Computed values

When the (100) surface of LaFeCoB2 in I-4m2 (5.4 Å film) is calculated with PBEsol (remark: doubtful: this method may have relaxed the cell to another structure than the given one), the density of states within about 0.2 eV of the Fermi level is 0.949 states/eV per atom. When Mn3Ir intermetallic in Pm-3m, No. 221 is calculated with rev-vdW-DF2, the density of states within about 0.2 eV of the Fermi level is 1.448 states/eV per atom, the spin polarisation near the Fermi level is 7.27 % and the largest spin moment on one atom is 0.258 μB. Measurements on Mn3Ir (L12 (AuCu3 type), Pm-3m) find an ordered moment of 2.6 μB (for Mn). We ran MACE-MPA-0 (machine-learned potential) on ZnInNO in Pca21, No. 29 and found that its formation energy is -0.75 eV per atom. When ordered RbPt2Se1.5S1.5 in P1, No. 1 is calculated with PET-OMat-S+D3(BJ) (machine-learned potential), the bulk modulus is 33 GPa. When a film, in (100) orientation, of InAl2P2As (film thickness ~8 Å, plane indexed on the ordered lattice) is calculated with r2SCAN, the ionization energy is 5.65 eV. When a neutral H interstitial in CsNaPbF6 in P312 (27-atom cell, from the pure elements) is calculated with SevenNet-0+D3(BJ) (machine-learned potential), the formation energy is -0.72 eV. We ran r2SCAN on tungsten substituting for mercury (W_Hg) in stannite-type Cu2HgSiTe4 (substituted fraction x = 1/4) (remark: doubtful: the moment doesn't fit the electron count, so bands are partly filled on this k-mesh) and found that its net spin moment of the cell is 1.852 μB and its largest spin moment on one atom is 1.087 μB. We ran PBEsol on the (101) face of vanadium gallium germanide V4GaGe in P4/mmm, No. 123 (11.7 Å thick film) and found that its magnetic moment is 0.18 μB per atom. We ran PBEsol on As substituting for P in UPTe in I4/mmm (1 in 10) and found that its lattice constant a is 4.025 Å, its lattice constant c is 16.52 Å, its mean distance from the doped site to its 8 nearest neighbours is 2.824 Å and its change in volume per atom is 0.642 %. We ran PBEsol on Mg2Ni3Si Laves phase and found that its density of states within about 0.4 eV of the Fermi level is 0.444 states/eV per atom. We ran PBEsol on lanthanum substituting for yttrium (La_Y) in yttrium zinc nickel germanide YZnNiGe2 in I-4m2, No. 119 (substituted fraction x = 1/5) and found that its substitution energy is -0.07 eV. We ran PBEsol on ordered Sn0.2Ge0.8Se0.3S0.3Te0.4 in Amm2, No. 38 and found that its volume is 24.1 Å³ per atom. When ordered CdGeAs1.75P0.25 in R3m, No. 160 is calculated with PET-OMAD-S (machine-learned potential), the formation energy is 0.04 eV per atom. When niobium substituting for silicon (Nb_Si) in Cu2ZnSiSe4 in Pmn21, No. 31 (substituted fraction x = 1/4) is calculated with r2SCAN, the lattice constant a is 7.820 Å, the lattice constant b is 6.783 Å, the lattice constant c is 6.481 Å, the mean distance from the doped site to its 4 nearest neighbours is 2.475 Å and the change in volume per atom is 1.692 %. We ran TM on a neutral H interstitial in RuPt4 in I4/m (30-atom cell) and found that its density of states within about 0.4 eV of the Fermi level is 1.298 states/eV per atom. When ordered Zr0.5Ti0.5I2.5Br0.5 in Cm, No. 8 is calculated with r²SCAN+D3(BJ), the density is 4.867 g/cm³, the mean distance to the nearest neighbour is 2.760 Å, the lattice constant a is 7.134 Å, the lattice constant b is 12.59 Å, the lattice constant c is 6.483 Å and the β of the conventional cell is 90.72 °. When CoCu2Al in C2/m is calculated with PBEsol, the density of states within about 0.2 eV of the Fermi level is 0.596 states/eV per atom, the mean Fermi velocity is 3.659 10⁵ m/s, the spin polarisation near the Fermi level is -28.83 %, the shear modulus (Hill average) is 46.30 GPa, the Young's modulus (Hill average) is 127.0 GPa and the largest spin moment on one atom is 0.547 μB. We ran HSE06 on the (010) face of indium aluminum phosphide In2AlP3 in Cm, No. 8 (18.3 Å thick film) and found that its computed band gap is 1.79 eV. When the tantalum tungsten sulfide TaWS4 in Pmmn, No. 59 is calculated with HSE06+D3(BJ), the computed band gap is 0.00 eV. When Y substituting for Ba in BaLaTi2O6 in P4/mmm (1 in 4) is calculated with PBEsol, the density of states within about 0.4 eV of the Fermi level is 0.309 states/eV per atom. We ran PBEsol on Fe4CoPd2Cu intermetallic in P4/mmm, No. 123 and found that its density of states within about 0.4 eV of the Fermi level is 0.933 states/eV per atom, its spin polarisation near the Fermi level is -48.20 % and its largest spin moment on one atom is 2.704 μB. When the (110) face of Au7Ag2In2 intermetallic in C2/m, No. 12 (6.2 Å thick film) is calculated with HISS (remark: doubtful: it includes the strain energy of another functional's geometry), the surface energy is 0.89 J/m². We ran PBEsol on the lithium magnesium cobalt fluoride Li2MgCoF6 in R3, No. 146 and found that its volume is 10.1 Å³ per atom. We ran PBEsol on sodium substituting for silicon (Na_Si) in L21 MnFe2Si (substituted fraction x = 1/8) and found that its lattice constant a is 5.545 Å, its mean distance from the doped site to its 8 nearest neighbours is 2.516 Å and its change in volume per atom is 1.391 %.